DLPNO-CCSD(T)/CBS//B3LYP-D4 plus ωB97M-V/SMD solvation run on the aqueous cleavage of the Ge-O bond of GeH3-OH by F⁻, 3 further explicit waters, etchant at 1 mol/L, associative path (remark: this method missed its lab check; no saddle was found, so a constrained structure stands in for it) finished: ΔG of TS1 for Ge-F bond formation at 25 °C with respect to the separate reactants = 50.9 kJ/mol, Gibbs energy of the Ge–O cleavage/H-transfer transition state TS2 at 25 °C relative to the reactants at infinite separation = 90.2 kJ/mol
ωB97M-V/C-PCM//B3LYP-D4 run on Si-Br scission by HF2⁻ (aq., SiH(SiH3)2-Br cluster for post-halogen-etch Si), 3 further explicit waters, etchant at 1 mol/L, associative path (remark: this method missed its lab check; in ωB97M-V/SMD it lies below a neighboring minimum, so is no barrier from that side) finished: first transition-state free energy with respect to infinitely separated reactants (silicon–fluorine bond formation and hydrogen transfer, 25 °C) = 22.6 kJ/mol
LC-ωPBE-D3(BJ)/SMD//B3LYP-D4 run on the aqueous oxidation of the Ge-Ge bond of GeHF2-GeH3 (a cluster model of germanium) by peracetic acid, 3 further explicit waters, etchant at 1 mol/L, multistep oxidation (remark: this method missed its lab check; in ωB97M-V/SMD it lies below a neighboring minimum, so is no barrier from that side) finished: first transition-state free energy with respect to infinitely separated reactants (germanium–oxygen bond formation and hydrogen transfer, 25 °C) = 31.1 kJ/mol
r2SCAN-D4/SMD//B3LYP-D4 run on peracetic acid-mediated oxidation of the Si–H bond of SiH2(GeH3)-H (a molecular model of SiGe) in water, 3 further explicit waters, etchant at 1 mol/L, multistep oxidation (remark: this method missed its lab check; in ωB97M-V/SMD it lies below a neighboring minimum, so is no barrier from that side) finished: Gibbs energy change at 25 °C on going from the separated reactants to transition state 1 (Si-O formation accompanied by 2 H transfers) = 70.5 kJ/mol
PBE0-D3(BJ)/SMD//B3LYP-D4 run on reaction Si(OH)3-OGa(OH)2(H2O) + H2O assisted by H3PO4 (aqueous Si–O cleavage, Ga silicate cluster model), 3 further explicit waters, etchant at 1 mol/L, associative path (remark: this method missed its lab check; in ωB97M-V/SMD it lies below a neighboring minimum, so is no barrier from that side; includes the metal's uptake of water; the metal may hold too few waters; forms with a further bridge, which can be much lower, were left out) finished: ΔG of TS1 for Si-O bond formation at 25 °C with respect to the separate reactants = 36.9 kJ/mol
LC-ωPBE-D3(BJ)/SMD//B3LYP-D4 run on reaction of H3O⁺(aq) with the SiO2 model cluster Si(OH)2F-OSiH3 that hydrolyzes the Si–O bond, 1 further explicit water, etchant at 1 mol/L, associative path (remark: this method missed its lab check; in ωB97M-V/SMD it lies below a neighboring minimum, so is no barrier from that side; with so few waters the separated reactants lie too high, so the etchant seems too reactive) finished: first transition-state free energy with respect to infinitely separated reactants (silicon–oxygen bond formation and hydrogen transfer, 25 °C) = 75.0 kJ/mol
ωB97M-V/C-PCM//B3LYP-D4 run on the aqueous oxidation of the Si-Si bond of Si(OSiH3)2(SiH3)-SiH3 (a cluster model of silicon under its native oxide) by HO2⁻, 3 further explicit waters, etchant at 1 mol/L, multistep oxidation (remark: this method missed its lab check; no saddle was found, so a constrained structure stands in for it) finished: ΔG of TS1 for Si-O bond formation at 25 °C with respect to the separate reactants = 20.7 kJ/mol
r2SCAN-D4/SMD//B3LYP-D4 run on neutral aqueous hydrolysis of SiH2(GeH3)–GeH3 (a cluster mimicking SiGe) at the Si–Ge bond, 3 further explicit waters, in pure water, associative path (remark: this method missed its lab check; in ωB97M-V/SMD it lies below a neighboring minimum, so is no barrier from that side) finished: Gibbs energy change at 25 °C on going from the separated reactants to transition state 1 (Si-O formation accompanied by 2 H transfers) = 95.3 kJ/mol
ωB97M-V/SMD//B3LYP-D4 run on aqueous oxidation of the Si-H bond of Si(AsH2)(SiH3)(OH)-H (a cluster model of silicon with arsenic) by H2O2, 3 further explicit waters, etchant at 1 mol/L, multistep oxidation (remark: this method missed its lab check; in ωB97M-V/SMD it lies below a neighboring minimum, so is no barrier from that side) finished: first transition-state free energy with respect to infinitely separated reactants (silicon–oxygen bond formation and hydrogen transfer, 25 °C) = 68.4 kJ/mol
ωB97M-V/SMD//B3LYP-D4 run on Ge–H bond scission by OH⁻(aq) in the GeH(GeH3)2-H cluster model of germanium, 3 further explicit waters, etchant at 1 mol/L, direct path with no adduct (remark: this method missed its lab check; no saddle was found, so a constrained structure stands in for it) finished: G_rel of the first TS (Ge-O forming, Ge-H breaking) at 25 °C, referenced to the free reactants = 121.4 kJ/mol
ωB97M-V/SMD//B3LYP-D4 run on neutral aqueous hydrolysis of Si(OH)3–OSiH3 (a cluster mimicking SiO2) at the Si–O bond, 3 further explicit waters, in pure water, associative path (remark: this method missed its lab check; in ωB97M-V/SMD it lies below a neighboring minimum, so is no barrier from that side) finished: ΔG of TS1 for Si-O bond formation at 25 °C with respect to the separate reactants = 54.0 kJ/mol, ΔG‡ of TS2 (2 H transfers) measured from the separated reactants at 25 °C = 82.8 kJ/mol, G_rel of the 3rd TS (H transfer, T = 25 °C, zero at separated reactants) = 79.6 kJ/mol
r2SCAN-D4/SMD//B3LYP-D4 run on H2SO4-mediated Ga–N bond scission in the GaN model cluster Ga(OH)2(H2O)-NHGa(OH)2(H2O) in water, 3 further explicit waters, etchant at 1 mol/L, its parts already together, a path on which the metal first binds the new group (remark: this method missed its lab check; the vibrations don't confirm a saddle; includes the metal's uptake of water; the metal may hold too few waters; forms with a further bridge, which can be much lower, were left out) finished: first transition-state free energy with respect to infinitely separated reactants (gallium–oxygen bond formation and hydrogen transfer, 25 °C) = -34.0 kJ/mol
ωB97M-V/SMD//B3LYP-D4 run on the aqueous oxidation of the Ge-Si bond of Ge(SiH3)2(OH)-SiH3 (a cluster model of SiGe) by peracetic acid, 3 further explicit waters, etchant at 1 mol/L, multistep oxidation (remark: this method missed its lab check; the vibrations don't confirm a saddle) finished: ΔG of TS1 for Si-O bond formation at 25 °C with respect to the separate reactants = 72.3 kJ/mol
ωB97M-V/SMD//B3LYP-D4 run on Si-Si cleavage by F⁻(aq) in SiGe modeled as the SiH(GeH3)2-SiH3 cluster, 3 further explicit waters, etchant at 1 mol/L, associative path (remark: this method missed its lab check; the vibrations don't confirm a saddle) finished: ΔG of TS1 for Si-F bond formation at 25 °C with respect to the separate reactants = 56.2 kJ/mol
r2SCAN-D4/SMD//B3LYP-D4 run on hydrolysis of the Si–C bond in Si(OH)2F-CH2SiH3 (a cluster model of SiC or SiCO) by water in aqueous solution, 3 further explicit waters, in pure water, associative path (remark: this method missed its lab check; in ωB97M-V/SMD it lies below a neighboring minimum, so is no barrier from that side) finished: Gibbs energy change at 25 °C on going from the separated reactants to transition state 1 (Si-O formation accompanied by 3 H transfers) = 65.6 kJ/mol
r2SCAN-D4/SMD//B3LYP-D4 run on reaction Al(OH)2(H2O)-OAl(OH)2(H2O) + HO2⁻ (aq, Al-O cleavage, anion O-O bond kept, Al2O3 cluster model), 3 further explicit waters, etchant at 1 mol/L, a path on which the metal first binds the new group (remark: this method missed its lab check; in ωB97M-V/SMD it lies below a neighboring minimum, so is no barrier from that side; includes the metal's uptake of water; the metal may hold too few waters; forms with a further bridge, which can be much lower, were left out) finished: ΔG of TS1 for Al-O bond formation at 25 °C with respect to the separate reactants = -26.9 kJ/mol, ΔG‡ of TS2 (2 H transfers) measured from the separated reactants at 25 °C = -40.4 kJ/mol